First-principles data

We ran HSE06 on Ni on Hf's site in monoclinic HfO2 (space group P21/c) (net spin 1 μB at charge -1 and 2 μB at charge -2) (remark: the spin is unsure; such values missed their lab check) and found that its relaxation energy in charge state -1, from the equilibrium geometry of charge state -2 is 1.06 eV, its HR factor, q = -1, starting at the q = -2 geometry is 22, its accepting-mode phonon energy ħΩ for charge state -1, along the -1/-2 configuration coordinate is 42 meV, its relaxation energy in charge state -2, from the equilibrium geometry of charge state -1 is 1.27 eV, its HR factor, q = -2, starting at the q = -1 geometry is 30 and its accepting-mode phonon energy ħΩ for charge state -2, along the -1/-2 configuration coordinate is 38 meV.